Calculated properties

DFT (r2SCAN) predicts that SrCu2O2 (I41/amd) has an energy of the cheapest swap of two unlike atoms of 2.07 eV.
DFT (r2SCAN) gives BaNdCuTe3 (Cmcm) (elements: metals) (remark: another defect is cheaper) an energy of the cheapest swap of two unlike atoms of 1.38 eV.
DFT (r2SCAN) predicts that MgFeIr (Cmcm, orthorhombic) (elements: metals) has an energy of the cheapest swap of two unlike atoms of 0.21 eV.
DFT (r2SCAN) gives La₂MgCu₂ (P4/mbm, tetragonal) an energy of the cheapest swap of two unlike atoms of 1.09 eV.
r2SCAN+rVV10 gives LiCd₂InS₄ (Cm, monoclinic) an energy of the cheapest swap of two unlike atoms of 0.00 eV.
r2SCAN+rVV10 gives AgCdInSe3 (Cm) an energy of the cheapest swap of two unlike atoms of 0.14 eV.
DFT (r2SCAN) gives Tm2InTe (R-3m) (elements: metals) an energy of the cheapest swap of two unlike atoms of 0.67 eV.
DFT (r2SCAN) gives BiMg2O4 (Fd-3m) an energy of the cheapest swap of two unlike atoms of 1.54 eV.
DFT (r2SCAN) gives h-TiAl₂ an energy of the cheapest swap of two unlike atoms of 1.60 eV.
DFT (r2SCAN) predicts that Ba₃Bi₂Se₆ (C2/m, monoclinic) has an energy of the cheapest swap of two unlike atoms of 0.12 eV.
r2SCANh predicts that CuInSnSe₄ (I4̄, tetragonal) (elements: metals) has an energy of the cheapest swap of two unlike atoms of 0.29 eV.
DFT (r2SCAN) predicts that Hg₂SnSiP₄ (I4̄, tetragonal) has an energy of the cheapest swap of two unlike atoms of 0.27 eV.